Calculated properties

According to r²SCAN, K2AuBr3Cl (space group Amm2) has a mean nearest-neighbour distance of Cl of 2.466 Å.

At the r²SCAN level, RbAlBr<sub>5</sub>Cl (space group P1, No. 1) shows a mean nearest-neighbour distance of Cl of 2.137 Å.

According to r²SCAN, CaTlInCl<sub>4</sub> (space group Cm, No. 8) has a mean nearest-neighbour distance of Cl of 2.729 Å.

According to r²SCAN, Cs2ThBr2Cl3I (space group #42) has a mean nearest-neighbour distance of Cl of 2.669 Å.

According to GGA-PBEsol, K<sub>2</sub>Au<sub>2</sub>I<sub>3</sub>Cl (space group Cm, No. 8) has a mean nearest-neighbour distance of Cl of 2.282 Å and a mean nearest-neighbour distance of I of 2.528 Å.

At the r²SCAN+D3(BJ) level, I<sub>4</sub>BrCl (space group P1, No. 1) shows a mean nearest-neighbour distance of Cl of 2.519 Å.

According to HSE, CsKPdI2Cl2 (space group P2/m) has a mean nearest-neighbour distance of Cl of 2.318 Å and a mean nearest-neighbour distance of I of 2.633 Å.

According to rVV10, PtBr<sub>2</sub>ClI (space group C2/m, No. 12) has a mean nearest-neighbour distance of Cl of 2.486 Å and a mean nearest-neighbour distance of Br of 2.539 Å.